Mg3PH3 (Pm-3m) by PET-OMat-S (machine-learned potential) → bulk modulus 53 GPa